DFT results

cubic sodium thallium chloride (NaTl3Cl4) [Pm-3m, No. 221]
functional: DFT (r2SCAN)
energy of formation: -1.35 eV per atom

cubic BrCrS [F-43m, No. 216]
functional: r²SCAN+rVV10
energy of formation: -1.04 eV per atom